Simulation summary

Calculations on monoclinic BiCdO2At in #11 with r2SCAN+rVV10 yield a heat of formation of -1.12 eV per atom.
With r2SCAN+rVV10, we obtain for tetragonal K2CdGeSe4 in #121 an energy spacing of the two uppermost valence bands of 0.00 eV.
With r2SCAN, we obtain for orthorhombic Sr6PdAg5 in #65 an ε_1 at 633 nm of -0.02 and an absorptive part ε_2 of the complex permittivity for 633 nm light of 12.
Calculations on hexagonal LaPd6P4 in #187 with r2SCAN yield a P 3p orbital occupancy per atom of 3.5 and a phosphorus 3p band centre (filled states only, Fermi level at zero) of -4.56 eV.